Computed values

When rhombohedral ZnCdLi2F6 (space group R3, #146) (uniaxial strain ε = +0.8% along [11-20]) is calculated with GGA-PBEsol, the lattice constant c is 14.05 Å, the density is 4.556 g/cm³, the mean distance to the nearest neighbour is 1.975 Å, the shortest distance from Zn to its first shell of neighbours is 2.007 Å, the longest distance from Zn to its first shell of neighbours is 2.093 Å and the mean transverse strain is -0.243 %.